First-principles data

Within HSE06, RuMnTe4 [P2/m] is found to have an electronic density of states near the Fermi level (within about 0.2 eV) of 0.442 states/eV per atom, a spin polarization ratio near the Fermi energy of -11.71 % and a largest atomic spin magnetic moment of 3.993 Bohr magnetons.
P2ScY [R-3m, #166] was studied in r2SCAN, where its electronic density of states near the Fermi level (within about 0.2 eV) equals 0.095 states/eV per atom, its isotropic shear modulus μ (Hill approximation) equals 65.94 GPa, its Young's modulus E in the Hill approximation equals 160.8 GPa, its C11 equals 179.1 GPa, its C12 equals 48.21 GPa and its C13 equals 58.98 GPa.